First-principles data

[HSE06] rutile TiO2 (space group P42/mnm), vacancy of Ti, charge -3, spin 1/2, about C1 symmetry, nucleus: Ti with 6 O at 1.86 to 2.11 Å, 3.2 Å from the atom with the most spin (remark: this charge is never the stable one): smallest-magnitude principal value of the ⁴⁷Ti hyperfine tensor = 0.39 MHz, principal value of A(⁴⁷Ti) with the second-largest magnitude = 0.73 MHz, ⁴⁷Ti principal hyperfine coupling constant (largest in magnitude) = 0.90 MHz, core-polarization (CP) term of the ⁴⁷Ti contact hyperfine interaction = -0.08 MHz